Computed values

crystal; case; method; remark; result
OH⁻-induced rupture of the Si–Cl bond of Si(OH)₃-Cl in aqueous media; explicit solvation by 3 extra waters, 1 molar etchant, direct channel, not via an adduct; ωB97M-V/C-PCM//B3LYP-D4; "this method missed its lab check; the change with temperature is unreliable"; per-bond log10 TST rate (rate in s⁻¹) for 1 M etchant at T = 80 °C 7.2
the aqueous cleavage of the Si-O bond of Si(OH)2F-OSi(OH)3 (a cluster model of SiO2) by HO2⁻ (keeping its O-O bond); 3 further explicit waters, etchant at 1 mol/L, associative path; PBE0-D3(BJ)/SMD//B3LYP-D4; "this method missed its lab check; the change with temperature is unreliable"; per-bond log10 TST rate (rate in s⁻¹) for 1 M etchant at T = 80 °C 4.2
the aqueous oxidation of the Si-H bond of Si(NH2)3-H (a cluster model of hydrogen-rich nitride or polysilazane) by H2O2; 3 further explicit waters, etchant at 1 mol/L, multistep oxidation; DLPNO-CCSD(T)/CBS//B3LYP-D4 plus ωB97M-V/SMD solvation; "this method missed its lab check; the change with temperature is unreliable; probably overstates the barrier, as another protonated group would leave first"; per-bond log10 TST rate (rate in s⁻¹) for 1 M etchant at T = 80 °C 2.0
the aqueous cleavage of the Si-Si bond of SiH(SiH3)F-SiH3 (a cluster model of silicon) by water; 3 further explicit waters, in pure water, associative path; LC-ωPBE-D3(BJ)/SMD//B3LYP-D4; "this method missed its lab check; the change with temperature is unreliable"; "log10 of the reaction rate per bond in 1/s from the Eyring equation for pure water at 80 °C -3.3; log10 of the reaction rate per bond in 1/s from the Eyring equation for pure water at 160 °C -1.7"